Relaxed structures from a DFT study of interstitial Cl in a stack of amorphous Al2O3 between Ru(0001) electrodes

They can include metastable forms and reference structures, such as a clean host or a free molecule. Learned potentials proposed many of the starting structures, and made any amorphous part.

A periodic cell (Al56ClO84Ru75), relaxed in r2SCAN:
216
Lattice="9.7515 0 0 0.3751 9.7442 0 0.039 -0.5959 27.3026" pbc="T T T"
Ru 3.369 0.408 0.028
Ru 8.605 1.7 0.01
Ru 1.464 2.357 0.04
Ru 4.04 2.955 0.024
Ru 9.38 4.261 0.007
Ru 0.366 6.837 0.028
Ru 2.979 7.554 -0.001
Ru 5.554 8.207 0.044
Ru 5.984 1.029 0.061
Ru 2.173 4.993 0.053
Ru 8.212 3.204 2.044
Ru 6.351 5.164 2.028
Ru 7.1 7.755 2.049
Ru 7.48 0.604 2.073
Ru 0.337 1.245 2.06
Ru 2.969 1.917 2.113
Ru 5.585 2.579 2.079
Ru 1.064 3.846 2.131
Ru 3.713 4.493 2.097
Ru 8.972 5.807 2.077
Ru 1.842 6.469 2.077
Ru 4.455 7.089 2.073
Ru 9.725 8.4 2.06
Ru 2.585 9.062 2.051
Ru 5.216 9.697 2.074
Ru 3.337 0.398 4.215
Ru 5.98 1.055 4.214
Ru 8.604 1.696 4.208
Ru 1.475 2.33 4.239
Ru 4.099 2.992 4.22
Ru 6.724 3.648 4.2
Ru 9.333 4.298 4.223
Ru 2.221 4.942 4.227
Ru 4.855 5.599 4.204
Ru 7.472 6.244 4.22
Ru 0.327 6.893 4.223
Ru 2.976 7.556 4.205
Ru 5.597 8.185 4.206
Ru 8.235 8.841 4.212
Ru 1.095 9.49 4.226
Ru 4.841 -0.042 6.317
Ru 5.622 2.558 6.341
Ru 6.345 5.151 6.336
Ru 1.835 6.458 6.331
Ru 7.468 0.623 6.355
Ru 0.336 1.264 6.388
Ru 2.967 1.911 6.393
Ru 8.233 3.209 6.38
Ru 1.078 3.856 6.389
Ru 3.722 4.516 6.354
Ru 8.975 5.796 6.385
Ru 4.479 7.09 6.374
Ru 7.091 7.744 6.385
Ru 9.719 8.406 6.373
Ru 2.595 9.069 6.365
Ru 3.376 0.388 8.412
Ru 5.921 1 8.398
Ru 8.602 1.638 8.441
Ru 4.115 3.02 8.398
Ru 6.689 3.64 8.395
Ru 2.248 4.93 8.409
Ru 4.858 5.615 8.404
Ru 7.479 6.248 8.43
Ru 0.346 6.875 8.449
Ru 2.947 7.51 8.399
Ru 5.576 8.202 8.431
Ru 8.206 8.823 8.406
Ru 1.133 9.477 8.408
Ru 1.486 2.343 8.453
Ru 9.36 4.305 8.464
O 4.78 -0.044 9.941
O 6.198 3.423 10.273
Cl 1.615 8.054 10.393
O 8.597 1.126 10.48
Al 2.655 3.996 10.672
Al 7.763 7.184 10.82
O 1.541 2.488 11.043
Al 9.507 2.474 11.108
O 8.892 4.17 11.111
Al 7.067 4.419 11.372
O 7.262 8.783 11.355
O 6.525 6.107 11.645
Al 5.232 -0.074 11.669
O 3.956 3.63 11.896
Al 7.859 0.473 11.981
O 1.825 5.026 11.954
Al 9.86 5.192 12.22
O 9.021 6.739 12.162
O 6.296 1.201 12.363
O 3.903 1.051 12.451
Al 2.319 1.796 12.47
O 9.098 1.935 12.779
Al 5.291 2.642 12.768
O 4.902 8.442 12.782
O 6.86 3.632 12.924
Al 5.652 6.834 13.024
O 1.595 0.358 13.207
Al 3.066 4.567 13.246
O 8.986 9.227 13.294
O 4.239 5.934 13.481
Al 8.712 7.566 13.74
Al 3.637 9.443 13.686
O 2.331 2.925 13.796
O 9.437 4.477 13.806
Al 9.713 0.66 14.026
Al 8.137 3.195 14.165
O 7.009 7.199 14.225
O 4.822 3.174 14.428
O 2.3 5.24 14.753
O 9.969 6.993 14.891
O 3.231 8.166 14.951
O 8.506 1.626 15.102
Al 0.592 5.215 15.147
O 3.663 0.725 15.187
Al 3.595 6.389 15.203
Al 3.305 2.496 15.253
O 0.528 -0.144 15.559
O 7.32 4.013 15.598
O 5.24 5.943 15.828
Al 5.53 4.134 15.885
Al 6.615 7.298 16.008
Al 1.194 7.906 16.096
O 1.852 2.314 16.422
O 7.924 8.644 16.421
Al 3.825 9.197 16.378
Al 7.717 0.694 16.468
O 3.934 3.561 16.624
O 9.751 4.755 16.648
O 6.21 1.414 16.846
O 2.547 6.793 16.759
Al 0.864 0.98 16.874
O 5.28 8.347 16.879
Al 8.099 4.581 17.158
O 7.492 6.346 17.345
O 2.111 -0.188 17.596
O 0.439 8.004 17.716
O 9.059 1.182 17.752
Al 2.66 3.087 17.816
O 6.165 3.989 17.808
Al 8.496 7.668 18.109
Al 5.625 2.277 18.177
Al 2.966 6.25 18.354
Al 5.628 7.883 18.549
O 4.71 6.358 18.614
O 3.893 1.965 18.652
O 8.61 3.94 18.841
O 2.533 4.634 18.819
O 1.228 2.553 19.002
O 7.21 8.571 19.022
Al 1.512 8.734 18.973
Al 9.2 2.256 19.215
Al 5.619 4.989 19.166
O 6.622 1.668 19.611
O 2.535 7.426 19.577
O 4.893 8.921 19.739
O 9.032 6.797 19.768
Al 1.647 3.868 20.143
O 10.039 9.163 20.145
Al 8.503 5.135 20.235
O 6.739 5.856 20.181
Al 6.125 0.007 20.27
Al 3.415 1.462 20.27
O 5.02 3.825 20.271
O 2.241 0.155 20.492
Al 3.567 8.234 20.817
Al 6.253 2.868 20.94
O 9.408 1.823 21.038
Al 8.892 8.068 21.063
O 2.687 2.872 21.154
O 7.767 3.807 21.206
O 0.518 4.755 21.162
O 4.823 1.022 21.294
O 7.258 -0.43 21.574
Al 0.709 0.372 21.551
O 4.873 7.299 21.804
Al 6.295 6.221 21.857
O 7.96 6.779 22.289
O 2.585 8.055 22.318
Al 8.419 2.608 22.369
O 6.493 2.363 22.613
O 9.886 8.8 22.579
Al 2.646 2.725 22.889
O 1.643 1.278 23.02
Al 0.596 4.798 22.951
Al 5.029 0.939 23.065
O 5.952 5.058 23.14
Al 7.942 -0.162 23.336
Al 4.122 7.741 23.405
O 4.21 2.437 23.586
O 9.113 3.76 23.572
O 2.146 4.245 23.582
O 3.779 -0.225 23.717
O 8.665 1.391 23.705
O 0.403 6.344 23.733
Al 1.447 7.771 23.651
Al 5.657 3.449 23.891
O 6.286 0.213 23.975
Al 8.462 6.702 24.006
O 2.969 6.767 24.382
O 5.631 7.43 24.36
Al 2.28 0.406 24.453
O 8.276 8.306 24.665
Al 5.929 5.796 24.889
Al 8.562 2.679 25.004
Al 2.885 5.124 25.037
O 1.513 8.949 24.966
O 4.63 4.599 25.114
O 6.815 3.045 25.153
O 7.652 5.705 25.153
Al 6.548 8.73 25.206
O 2.832 1.348 25.818
Ru 1.137 8.864 27.223
Ru 6.747 3.026 27.269
Ru 4.842 4.954 27.298
Ru 7.557 5.671 27.286
Ru 8.282 8.282 27.283

A periodic cell (Al56ClO84Ru75), relaxed in r2SCAN:
216
Lattice="9.7515 0 0 0.3751 9.7442 0 0.039 -0.5959 27.3026" pbc="T T T"
Ru 3.331 0.417 0.023
Ru 8.567 1.707 0.009
Ru 1.425 2.367 0.036
Ru 4.003 2.966 0.018
Ru 9.34 4.273 0.008
Ru 2.132 5.002 0.043
Ru 0.327 6.846 0.028
Ru 5.516 8.217 0.04
Ru 5.942 1.039 0.055
Ru 8.169 3.213 2.043
Ru 6.308 5.171 2.024
Ru 7.059 7.767 2.044
Ru 2.544 9.073 2.046
Ru 4.798 -0.037 2.07
Ru 7.438 0.614 2.068
Ru 0.295 1.255 2.057
Ru 2.927 1.925 2.108
Ru 5.544 2.588 2.077
Ru 1.021 3.856 2.124
Ru 3.675 4.506 2.09
Ru 8.932 5.818 2.075
Ru 1.798 6.483 2.074
Ru 4.414 7.099 2.066
Ru 9.683 8.409 2.058
Ru 3.294 0.407 4.21
Ru 5.93 1.066 4.214
Ru 8.556 1.707 4.204
Ru 1.429 2.341 4.239
Ru 4.051 3.011 4.215
Ru 6.679 3.661 4.203
Ru 9.286 4.303 4.223
Ru 2.175 4.951 4.21
Ru 4.812 5.603 4.204
Ru 7.419 6.253 4.21
Ru 0.284 6.904 4.215
Ru 2.927 7.571 4.2
Ru 5.554 8.199 4.206
Ru 8.184 8.851 4.208
Ru 1.053 9.498 4.223
Ru 4.788 -0.027 6.323
Ru 5.566 2.57 6.339
Ru 3.675 4.522 6.346
Ru 6.3 5.158 6.344
Ru 1.772 6.477 6.319
Ru 4.418 7.112 6.337
Ru 7.418 0.636 6.355
Ru 0.282 1.264 6.38
Ru 2.926 1.917 6.389
Ru 8.178 3.214 6.374
Ru 1.037 3.867 6.387
Ru 8.924 5.817 6.366
Ru 7.045 7.75 6.373
Ru 9.677 8.409 6.372
Ru 2.529 9.084 6.385
Ru 3.308 0.405 8.432
Ru 5.869 1.024 8.397
Ru 8.554 1.643 8.435
Ru 4.045 3.03 8.397
Ru 6.64 3.643 8.403
Ru 2.144 4.939 8.388
Ru 4.796 5.649 8.402
Ru 7.45 6.254 8.418
Ru 10.026 6.888 8.443
Ru 2.898 7.52 8.391
Ru 5.529 8.228 8.4
Ru 8.191 8.825 8.405
Ru 1.056 9.487 8.415
Ru 1.443 2.335 8.452
Ru 9.313 4.33 8.456
O 4.78 0.005 9.942
O 6.276 3.412 10.293
Cl 3.896 6.758 10.437
O 8.658 1.112 10.479
Al 2.693 3.937 10.664
Al 7.881 7.189 10.813
O 1.579 2.45 11.05
Al 9.551 2.464 11.119
O 8.945 4.161 11.116
O 7.312 8.78 11.321
Al 7.133 4.409 11.393
Al 5.276 -0.082 11.662
O 6.664 6.106 11.673
O 4.005 3.601 11.892
O 1.873 4.977 11.947
Al 7.902 0.461 11.974
O 9.144 6.761 12.149
Al 9.921 5.181 12.22
O 6.342 1.193 12.352
O 3.948 1.034 12.467
Al 2.362 1.773 12.482
O 9.144 1.925 12.786
Al 5.34 2.628 12.772
O 4.999 8.45 12.827
O 6.907 3.617 12.94
Al 5.727 6.825 13.022
O 1.642 0.332 13.213
Al 3.126 4.553 13.237
O 9.021 9.219 13.296
O 4.313 5.915 13.483
Al 8.777 7.553 13.738
Al 3.702 9.435 13.699
O 2.376 2.912 13.799
O 9.478 4.478 13.808
Al 9.756 0.645 14.028
Al 8.185 3.186 14.176
O 7.082 7.175 14.234
O 4.866 3.163 14.433
O 2.351 5.238 14.736
O 10.018 6.984 14.901
O 3.295 8.155 14.951
O 8.554 1.615 15.11
Al 0.647 5.206 15.147
O 3.705 0.72 15.203
Al 3.649 6.381 15.197
Al 3.346 2.487 15.257
O 0.569 -0.159 15.562
O 7.365 4 15.61
O 5.289 5.934 15.835
Al 5.573 4.125 15.891
Al 6.664 7.288 16.011
Al 1.227 7.896 16.113
O 1.886 2.306 16.423
O 7.967 8.637 16.435
Al 3.867 9.183 16.384
Al 7.757 0.686 16.472
O 3.966 3.558 16.625
O 9.804 4.742 16.648
O 6.247 1.404 16.846
O 2.582 6.784 16.754
Al 0.902 0.969 16.873
O 5.325 8.336 16.884
Al 8.151 4.577 17.159
O 7.539 6.335 17.35
O 2.147 -0.201 17.597
O 0.475 7.994 17.729
O 9.098 1.172 17.757
Al 2.688 3.086 17.815
O 6.19 3.975 17.816
Al 8.53 7.666 18.118
Al 5.648 2.264 18.172
Al 2.989 6.247 18.354
O 4.732 6.348 18.61
Al 5.66 7.867 18.553
O 3.917 1.961 18.653
O 8.643 3.932 18.841
O 2.555 4.631 18.819
O 1.26 2.548 19.006
O 7.237 8.562 19.034
Al 1.543 8.738 18.987
Al 9.236 2.249 19.216
Al 5.636 4.978 19.165
O 6.624 1.66 19.619
O 2.557 7.417 19.582
O 4.914 8.905 19.736
O 9.053 6.788 19.776
Al 1.669 3.869 20.145
O 10.052 9.153 20.149
Al 8.52 5.128 20.236
O 6.755 5.852 20.177
Al 6.133 0 20.274
Al 3.423 1.46 20.267
O 5.029 3.831 20.283
O 2.249 0.147 20.473
Al 3.586 8.229 20.818
Al 6.264 2.869 20.938
O 9.422 1.815 21.037
Al 8.898 8.062 21.064
O 2.701 2.867 21.157
O 7.779 3.801 21.203
O 0.531 4.746 21.163
O 4.818 1 21.299
O 7.268 -0.433 21.577
Al 0.72 0.359 21.552
O 4.881 7.296 21.811
Al 6.301 6.213 21.853
O 7.96 6.776 22.291
O 2.591 8.067 22.316
Al 8.427 2.599 22.366
O 6.495 2.36 22.609
O 9.889 8.792 22.581
Al 2.648 2.718 22.891
O 1.648 1.267 23.014
Al 0.596 4.79 22.953
Al 5.026 0.932 23.067
O 5.952 5.054 23.137
Al 7.944 -0.169 23.335
Al 4.122 7.74 23.409
O 4.211 2.43 23.588
O 9.112 3.753 23.572
O 2.144 4.236 23.583
Al 1.448 7.765 23.646
O 3.78 -0.228 23.733
O 8.666 1.385 23.703
O 0.402 6.338 23.731
Al 5.655 3.444 23.884
O 6.287 0.209 23.971
Al 8.462 6.698 24.008
O 2.962 6.761 24.371
O 5.622 7.426 24.374
Al 2.273 0.4 24.455
O 8.272 8.302 24.665
Al 5.926 5.788 24.884
Al 8.555 2.672 25.003
Al 2.877 5.121 25.037
O 1.506 8.942 24.965
O 6.808 3.044 25.149
O 4.623 4.599 25.109
O 7.647 5.701 25.151
Al 6.545 8.731 25.205
O 2.801 1.359 25.817
Ru 1.097 8.874 27.218
Ru 6.711 3.033 27.265
Ru 4.803 4.959 27.293
Ru 7.52 5.68 27.283
Ru 2.981 6.968 27.299
Ru 8.247 8.289 27.284
